Calculated properties

1. YCuW2O8 (space group #2), Mg dopant on an Y site (MgY): HSE06 (remark: further charges may be stable) transition level above valence band (0/-1) 0.38 eV, transition level below conduction band (0/-1) 1.98 eV
2. Mg3TeO6 (space group #146), N dopant on an O site (NO), Wyckoff position 9b at (0.04, 0.7, 0.77): HSE06 transition level above valence band (+1/0) 1.27 eV, transition level below conduction band (+1/0) 3.77 eV, transition level above valence band (0/-1) 2.97 eV, transition level below conduction band (0/-1) 2.07 eV